Formula & Space group & Functional & Volume [Å^3/atom] \\
\hline
rhombohedral ordered AlTe$_{0.5}$Se$_{0.5}$ & R3m & PBE+D3(BJ) & 27 \\